First-principles data

Formula; Space group; System; Method; Result
O5TaTe; P1, #1; -; DFT-r2SCAN; "largest longitudinal e 1.91 C/m²; largest longitudinal d 12.9 pC/N; largest shear d 17.7 pC/N; size of hydrostatic d 7.3 pC/N; largest longitudinal g 53.1 mV m/N; largest thickness coupling k2 6.2 %"
Zn2OSe; I-42d; at 300 K; DFT-r2SCAN; "cubic forces at classical thermal displacements percent of harmonic 22; four phonon percent of heat carrying phonons scattering 10; tunnelling percent of conductivity 1"
BaCoCuO5Y; P4mm, #99; -; r²SCAN+U; "mean phonon frequency (Ba) 104 cm-1; mean phonon frequency (Y) 172 cm-1; mean phonon frequency (Cu) 221 cm-1; mean phonon frequency (Co) 263 cm-1; mean phonon frequency (O) 379 cm-1"
Bi2Ca2O2S3; C2/m, #12; -; HSE06 + SOC; undoped carriers of each sign (900 K) 2e+15 per cm³